First-principles data

crystal; space group; case; method; remark; result
α-quartz SiO2; P3221; As on Si's site next to interstitial H, charge -1, spin 1/2, about C1 symmetry, nucleus: O with 1 H at 0.97 Å and 1 Si at 1.60 Å, 3.01 Å from the atom with the most spin; r2SCAN on HSE06 geometries; "this charge is never the stable one; in a test radical the isotropic part was over 25% off the all-electron value"; "¹⁷O isotropic hyperfine coupling constant -6.81 MHz; ¹⁷O anisotropic hfi parameter (A∥ − a)/2 -2.30 MHz"
monoclinic HfO2; -; Fe in an interstitial position, charge +3, spin 3/2, about Ci symmetry, nucleus: O with 4 Hf at 2.16 to 2.28 Å, 2.58 Å from the atom with the most spin, mean of 2 alike; r2SCAN on HSE06 geometries; in a test radical the isotropic part was over 25% off the all-electron value; "¹⁷O isotropic hyperfine coupling constant -5.77 MHz; ¹⁷O anisotropic hfi parameter (A∥ − a)/2 -2.25 MHz"
α-Al2O3; R-3c; C on Al's site, charge +2, spin 1/2, about C1 symmetry, nucleus: O with 4 Al at 1.88 to 2.04 Å, 2.44 Å from the atom with the most spin; hybrid DFT (HSE06); -; "¹⁷O isotropic hyperfine coupling constant -23.4 MHz; ¹⁷O anisotropic hfi parameter (A∥ − a)/2 -27.1 MHz; ¹⁷O NQCC -1.06 MHz; ηQ 0.89; Voronoi spin population of the atom 0.155 electrons; spin-up minus spin-down s occupation in the atom's PAW sphere 0.004 electrons"